Calculated properties

rhombohedral Hf2CS in R-3m, no. 166 / GGA-PBEsol / resistivity ρ at 300 K 29.8 micro-ohm cm
TaNiSi in F-43m, +2% biaxial strain in the (001) plane / GGA-PBEsol / resistivity ρ at 300 K 61.2 micro-ohm cm
tetragonal ScTe in P4/nmm, no. 129 / r²SCAN / resistivity ρ at 300 K 83.6 micro-ohm cm
W5Cu in P4/mmm / GGA-PBEsol / resistivity ρ at 300 K 28.8 micro-ohm cm